Computed values

| Compound | Space group | Case | Functional | Remark | Average electron effective mass [m₀] |
|---|---|---|---|---|---|
| TiSnS4 | P-3m1 | on the lattice of HfSnS4 | LDA | - | 0.75 |
| Ga5AlN6 | Cm, monoclinic | - | PBE+D3(BJ) | - | 0.19 |
| W2MoO9 | Cmmm, orthorhombic | - | PBEsol | doubtful: the gap is so narrow that the bands may be inverted | 0.23 |
| Zn2SeTe | Pm, monoclinic | -1.5% biaxial strain parallel to (001) | PBEsol | - | 0.09 |
| SnGeSi2O8 | Cmmm, orthorhombic | -0.8% biaxial strain parallel to (001) | optB88-vdW | - | 0.29 |
| 1T-SnSSe | - | uniaxial strain ε = +3.6% along [11-20] | r2SCAN+D3(BJ) | - | 0.38 |
| Cd3ZnTe2Se2 | Pm, monoclinic | (001) biaxial strain, ε∥ = -2.25%, ε⊥ = 0 | PBEsol | - | 0.07 |
| Zn4S3O | Cm, monoclinic | -2.4% biaxial strain parallel to (010) | PBEsol+D3 | - | 0.20 |
| Y2ScInN4 | I4/mmm, tetragonal | - | mBJ | - | 0.23 |
| θ-aluminum(III) oxide | - | +4.5% shear deformation between [010] and [100] | LDA | - | 0.39 |
| Ga8PAs6Sb | Pmm2, orthorhombic | - | PBEsol+D3(BJ) | - | 0.03 |
| Ge2Sc2STe4 | Cm, monoclinic | - | PBEsol | doubtful | 0.76 |